Simulation summary

compound & system & functional & remark & result \\
\hline
amorphous SiO2 with 4.1 OH per 100 Å² of surface & reaction O-H* + HfCp(NMe2)3 → O-Hf(C5H5)(NMe2)2* + HNMe2 (HfCp(NMe2)3 = (cyclopentadienyl)tris(dimethylamido)hafnium) at a full inhibitor layer of 1,3-dimethylimidazol-2-ylidene (bound by IMe + H* → C5H9N2*; 0.7 per nm²), 1.45 nm² cell & optB88-vdW//r²SCAN+rVV10 & not checked against measurements; an unconfirmed saddle; one patch of a glass that a learned potential made; the slab has a lower form & ΔE_TS (vs. separated reactants) -1.28 eV; ΔE_TS, inhibited minus uninhibited surface, each at its best site 0.62 eV \\
Ru(0001) (clean surface) & reaction MoO2Cl2 → MoO2Cl* + Cl* at a full inhibitor layer of butylphosphonic acid (bound by BuPO3H2 → PC4H10O3* + ½ H2; 5.7 per nm²), less one molecule per cell,, 1.57 nm² cell & rev-vdW-DF2//r²SCAN+rVV10 & not checked against measurements; from a constrained structure, not a true saddle; the reference layer relaxed to a lower form & ΔE_TS (vs. separated reactants) -1.80 eV; activation energy from the adsorbed state 0.14 eV \\
amorphous Si3N4 with 4.3 NH2 and 4.3 NH per 100 Å² of surface & reaction [C5H7O2]* + Mo(NtBu)2(NMe2)2 → NMe2* + [C5H7O2]Mo(NtBu)2(NMe2) (Mo(NtBu)2(NMe2)2 = bis(tert-butylimido)bis(dimethylamido)molybdenum) at a full inhibitor layer of acetylacetone (enol) (bound by Hacac + NH2* → C5H7O2* + NH3; 3.4 per nm²), less one molecule per cell,, 1.16 nm² cell & HSE06-D3(BJ)//r²SCAN+rVV10 & not checked against measurements; from a constrained structure, not a true saddle; its edge-sharing tetrahedra may be unusually reactive; one patch of a glass that a learned potential made; the slab has a lower form & ΔE_TS (vs. separated reactants) 3.91 eV \\
W(110) (clean surface) & reaction Mo(C6H6)2 → C12H11Mo* + H* (by C-H scission) at a full inhibitor layer of acetylacetone (enol) (bound by Hacac → C5H7O2* + ½ H2; 2.7 per nm²), less one molecule per cell,, 1.48 nm² cell & optB88-vdW//r²SCAN+rVV10 & not checked against measurements; a spectator ligand has slipped on or left its metal; a structure isn't fully relaxed; other bonds change too & ΔE_TS (vs. separated reactants) -1.23 eV; ΔE_TS, inhibited minus uninhibited surface, each at its best site 1.64 eV; reaction energy before product desorption, relative to the separated reactants -2.03 eV \\